Sr2CoInO5 (Cmc21, no. 36) by r²SCAN+U => stiffness coefficient c44 58.3 GPa, stiffness coefficient c55 47.2 GPa, stiffness coefficient c66 70.6 GPa
Mg2Pt3Al (Cmmm) by r²SCAN => stiffness coefficient c44 86.6 GPa, stiffness coefficient c55 86.8 GPa, stiffness coefficient c66 107 GPa
YAg2SnS4 (P2/m, no. 10) by r²SCAN => stiffness coefficient c44 30.7 GPa, stiffness coefficient c55 19.6 GPa, stiffness coefficient c66 18.3 GPa, stiffness coefficient c15 1.0 GPa, stiffness coefficient c25 -0.8 GPa, stiffness coefficient c35 -9.3 GPa
Pd4PtAg5 (P-1, no. 2) by r²SCAN => stiffness coefficient c24 -12.9 GPa, stiffness coefficient c25 10.4 GPa, stiffness coefficient c26 16.0 GPa, stiffness coefficient c34 3.5 GPa, stiffness coefficient c35 -22.9 GPa, stiffness coefficient c36 4.7 GPa